Simulation summary

HSE06 ΔSCF on r2SCAN geometries run on 4H-CSi, Si_C defect, 4H polytype, charge 0, on the C site with 4 Si at 1.89 Å, atom: C with 4 Si at 1.89 to 1.90 Å, 5.0 Å from the defect (remark: such values missed their lab check) finished: C 1s XPS chemical shift vs. the equivalent site in the defect-free crystal = 0.07 eV, ΔE_B(C 1s) relative to the perfect-crystal C site average = 0.10 eV
rev-vdW-DF2 on r2SCAN+rVV10 geometries run on single Ru adatom on free-standing pristine graphene (remark: not checked against measurements) finished: barrier to cross the sheet from its landing position = 7.30 eV